face-centered cubic platinum, Al at a substitutional site adjacent to a vacancy (Al_Pt–V_Pt), ground-state configuration along the migration path by DFT-PBEsol (remark: this method missed its lab check) => relaxation volume -8.4 Å³
Mo (molybdenum) (Im-3m, cubic), cleavage fracture on a (100) plane decorated with Rh_Mo substitutional defects, Γ_Rh = 2.52 nm⁻² (1 per 4 primitive 2D cells), cell charge q = 0, cleaved between atomic planes spaced by 1.58 Å by RPBE on rescaled r²SCAN geometries (remark: not checked against measurements; may be of another magnetic state) => change in the rigid work of separation per Rh atom (from the pure crystal's) -1.88 eV, peak traction (in rigid separation, estimated at r2SCAN's peak opening) 33.3 GPa, relative change in the peak traction (from the pure crystal's, estimated at r2SCAN's peak opening) -10.4 %
w-aluminium nitride, Si atom occupying an Al lattice site adjacent to a Zr atom occupying an Al lattice site (Si_Al–Zr_Al), +1 charge state, S = 1/2, symmetry close to C1 by PBEsol on HSE06 geometries => net spin on all the Al atoms 0.20 electrons, net spin on all the N atoms 0.25 electrons, net spin on all the Si atoms 0.01 electrons, net spin on all the Zr atoms 0.54 electrons
diamond-cubic germanium (Fd-3m, cubic), N at a substitutional site adjacent to Sn at a substitutional site (N_Ge–Sn_Ge), total spin moment of 1 μB in the 0 charge state and 0 μB in the -1 charge state by DD-r²SCAN => mass-weighted displacement ΔQ between the charge states (0/-1) 7.02 amu^½ Å, largest displacement of an atom between the charge states (0/-1) 0.97 Å
baddeleyite (zirconium oxide), La atom occupying a Zr lattice site adjacent to a Ti atom occupying a Zr lattice site (La_Zr–Ti_Zr), charge -2, spin 1/2, about C1 symmetry, nucleus: Zr with 7 O at 2.06 to 2.23 Å, 3.27 Å from the atom with the most spin by DD-PBE0 on HSE06 geometries (remark: hardly checked against measurements for such a metal; the isotropic part lacks core polarization) => axial ⁹¹Zr hyperfine coupling b (A∥ = a + 2b) -0.33 MHz
aminated monoclinic HfO2(001), with 3.8 bridging NH2 and 3.8 bridging OH per nm², after adding 3.8 HF per nm², one impact of a neutral 50 eV Ar atom, incident along the normal, on a line that passes 0.12 Å from F 0.3 Å above the top and 1.94 Å from Hf 0.8 Å below the top, slab at 0 K, at the moment of the greatest force on the projectile by RPBE on r²SCAN geometries (remark: not checked against measurements; one trajectory, not a mean) => potential energy (relative to the slab at rest and the projectile far away) 18.41 eV
diamond cubic Si (Fd-3m), As on Si's site next to S on Si's site, charge 0, spin 1/2, about Cs symmetry, nucleus: As with 3 Si at 2.37 Å, part of the defect, 4.01 Å from the atom with the most spin by PBEsol on HSE06 geometries (remark: the cell is far too small for this state) => quadrupole coupling eQVzz/h of ⁷⁵As -82.2 MHz, net spin on the atom (in its Voronoi cell) 0.008 electrons
pristine (001) facet of C54-type TiSi2, Zr atom (bonded to 4 N, and to Si of the surface) of intact adsorbed Zr(NMe2)4, 0.64 nm⁻² coverage by PBEsol ΔSCF on r²SCAN+rVV10 geometries (remark: its lab check passed, but had no case like this; the thin slab distorts; the surface is metastable, as it has a lower form; its calibration, in a metal, may not carry over; a bond of the surface opens; less sure for a transition metal in a compound) => core-level Zr 3d5/2 binding energy (from the Fermi level, calibrated to one measured line) 180.29 eV